DFT results

When ScInN2 in R-3m, rhombohedral is calculated with LDA (remark: without LO-TO splitting), the highest optical phonon frequency at Γ is 625 1/cm.

We ran HSE06 on SrGa2Bi in P4/mmm, tetragonal (in the unit cell of SrSn2Bi) (remark: without LO-TO splitting) and found that its highest optical phonon frequency at Γ is 123 1/cm.

We ran r²SCAN on Ag2CdZrTe4 in I-42m, tetragonal (remark: without LO-TO splitting) and found that its highest optical phonon frequency at Γ is 217 1/cm.

When Cd2Zr3O8 in C2/m, monoclinic is calculated with PBEsol (remark: without LO-TO splitting), the highest optical phonon frequency at Γ is 648 1/cm.